First-principles data

Compound	Symmetry	Theory	Result
LiPdH	P4/mmm	r2SCAN meta-GGA	minimum eigenvalue of the electron-phonon resistivity tensor ρ_e-ph at 300 K 2.75 μΩ-cm; ratio of the resistivity along the least conductive direction to that along the most conductive 1.71; phonon-limited resistivity at 77 K from the Ziman formula (r2SCAN) 0.36 μΩ-cm; phonon-limited temperature coefficient of resistivity α (r2SCAN, 300 K) 0.537 % per K; τ_Drude (300 K, r2SCAN) 28.1 fs; ħω_p (r²SCAN) 6.76 eV
ZrCuSiAs	P4/nmm	r2SCAN meta-GGA	minimum eigenvalue of the electron-phonon resistivity tensor ρ_e-ph at 300 K 13.66 μΩ-cm; ratio of the resistivity along the least conductive direction to that along the most conductive 3.27; phonon-limited resistivity at 77 K from the Ziman formula (r2SCAN) 1.61 μΩ-cm; phonon-limited temperature coefficient of resistivity α (r2SCAN, 300 K) 0.402 % per K; τ_Drude (300 K, r2SCAN) 24.8 fs; ħω_p (r²SCAN) 3.33 eV
tetragonal YAg₂	No. 139	DFT (PBEsol)	minimum eigenvalue of the electron-phonon resistivity tensor ρ_e-ph at 300 K 10.17 μΩ-cm; ratio of the resistivity along the least conductive direction to that along the most conductive 1.14; ρ_ph(77 K) from Ziman's resistivity formula 2.03 μΩ-cm; temperature coefficient of the phonon-limited resistivity at 300 K 0.35 % per K; Drude relaxation time at 300 K 22.1 fs; ħω_p (PBEsol) 4.56 eV
NaPdH3	Pm-3m	DFT (PBEsol)	minimum eigenvalue of the electron-phonon resistivity tensor ρ_e-ph at 300 K 2.42 μΩ-cm; ratio of the resistivity along the least conductive direction to that along the most conductive 1.00; ρ_ph(77 K) from Ziman's resistivity formula 0.10 μΩ-cm; temperature coefficient of the phonon-limited resistivity at 300 K 0.83 % per K; Drude relaxation time at 300 K 44.2 fs; ħω_p (PBEsol) 6.77 eV